{"compound": "Cs4Au2HCl", "space_group": "P2/m", "method": "HISS", "direction-averaged hole mass m_h (harmonic mean) [m_0]": 0.722, "Hill shear modulus [GPa]": 5.10, "Young's modulus (Voigt–Reuss–Hill average) [GPa]": 13.01, "VRH Poisson's ratio": 0.276, "longitudinal wave velocity of the polycrystalline aggregate [km s⁻¹]": 1.909, "isotropic aggregate V_S [km s⁻¹]": 1.061}
{"compound": "CdBe7S5Se3", "space_group": "P3m1", "method": "r2SCAN", "calculated VBM–CBM gap [eV]": 2.3}
{"compound": "TiNi6Si4", "space_group": "P-6m2", "method": "LDA", "E_form [eV/atom]": -0.7}
{"compound": "Pb3Zn2Te5", "space_group": "R3m", "method": "r²SCAN+rVV10", "E_form [eV/atom]": -0.4}
{"compound": "Ga4N3As", "space_group": "Pmm2", "method": "MS0", "DOS near E_F (about ±0.2 eV) [states/eV per atom]": 0.083}
{"compound": "Ca2Cu2In", "space_group": "Immm", "system": "lattice fixed to that of Ba2Cu2In", "method": "PBEsol", "calculated VBM–CBM gap [eV]": 0.0}
{"compound": "Li3H3I2ClBr3", "space_group": "Cm", "system": "(001) in-plane biaxial strain of +1%, no out-of-plane cell relaxation", "method": "PBEsol", "remark": "without LO-TO splitting", "maximum zone-center phonon frequency (no LO-TO splitting) [cm-1]": 2392}
{"compound": "Hf2ZnN", "space_group": "P63/mmc", "method": "HSE06", "volume [Å³/atom]": 16}
{"compound": "AsFCl2", "space_group": "Cm", "system": "at 6 GPa", "method": "HSE06+D3(BJ)", "calculated VBM–CBM gap [eV]": 4.0}
{"compound": "GaBAs2", "space_group": "R3m", "system": "at 7.5 GPa", "method": "PBEsol", "volume [Å³/atom]": 17}
{"compound": "tetradymite (Bi2Te2S)", "space_group": "R-3m", "system": "sheared by +2.4% between the [11-20] and [0001] axes", "method": "rVV10", "strain energy [meV/atom]": 1.182, "shearing stress (τ) [GPa]": 0.473}
{"compound": "Nb4NiRu", "space_group": "P2/m", "method": "BLYP", "calculated VBM–CBM gap [eV]": 0.0}